Calculated properties

- V2Ni8Ge (C2/m, #12): r2SCAN magnetic moment 0.00 μ_B/atom
- Cs3InV2Cl9 (C2/m, #12): r2SCAN+U+rVV10 magnetic moment 0.00 μ_B/atom
- MnHfF6 (R-3, #148): r2SCAN+U magnetic moment 0.00 μ_B/atom
- Ba2ZnNpO6 (Fm-3m, #225): r2SCAN+U magnetic moment 0.00 μ_B/atom
- CeCu4Hg (F-43m, #216): r2SCAN magnetic moment 0.00 μ_B/atom
- YMn2PN (Cmcm): r2SCAN magnetic moment 0.00 μ_B/atom
- FeRh4Zn2Sn (P4/mmm, #123): r2SCAN magnetic moment 0.57 μ_B/atom
- URhIn5 (P4/mmm): r2SCAN magnetic moment 0.00 μ_B/atom
- Hf2VNi9 (P4/mmm, #123): r2SCAN magnetic moment 0.11 μ_B/atom
- La2Mn2C3 (C2/m, #12): r2SCAN magnetic moment 0.00 μ_B/atom
- Na2MgMnF6 (P21/c): r2SCAN+U magnetic moment 0.50 μ_B/atom
- Ta6VW (Cmmm, #65): r2SCAN magnetic moment 0.00 μ_B/atom
- Mn2NiZn (P4mm, #99): r2SCAN magnetic moment 0.00 μ_B/atom
- ScAlV2O6 (P1): r2SCAN+U magnetic moment 0.40 μ_B/atom
- Cs2NaNiF6 (C2/m): r2SCAN+U magnetic moment 0.10 μ_B/atom
- NiIrCu14 (Amm2): r2SCAN magnetic moment 0.00 μ_B/atom
- Fe2Ni9Zn (P4/mmm): r2SCAN magnetic moment 0.98 μ_B/atom
- V2MnB2 (Immm, #71): r2SCAN magnetic moment 0.00 μ_B/atom
- SrPtRhO6 (P312, #149): r2SCAN magnetic moment 0.00 μ_B/atom
- Mn2Rh3Sn (Cmmm, #65): r2SCAN magnetic moment 1.56 μ_B/atom
- VMnPtGa (F-43m, #216): r2SCAN magnetic moment 0.29 μ_B/atom
- Pa6CBr15 (Im-3m, #229): r2SCAN+rVV10 magnetic moment 0.14 μ_B/atom
- Hf3ZrCo2 (Pmc21, #26): r2SCAN magnetic moment 0.00 μ_B/atom
- Mn2TiS6 (C2/m): r2SCAN+rVV10 magnetic moment 0.00 μ_B/atom
- Ba3Eu2MoO9 (C2/m, #12): r2SCAN magnetic moment 0.80 μ_B/atom
- RbKPuCl6 (Cc, #9): r2SCAN+U magnetic moment 0.44 μ_B/atom
- TlGdSe4 (P4/nbm, #125): r2SCAN+rVV10 magnetic moment 0.00 μ_B/atom
- Ra3Ta2VO9 (P-3m1, #164): r2SCAN+U magnetic moment 0.00 μ_B/atom
- CaIrF6 (Fm-3m, #225): r2SCAN magnetic moment 0.12 μ_B/atom
- Sr7Mn7O20 (P2/m): r2SCAN+U magnetic moment 0.00 μ_B/atom
- C24H22CuN4O4 (P-1, #2): r2SCAN+rVV10 magnetic moment 0.02 μ_B/atom
- LiGd2FeO6 (R-3, #148): r2SCAN+U magnetic moment 0.00 μ_B/atom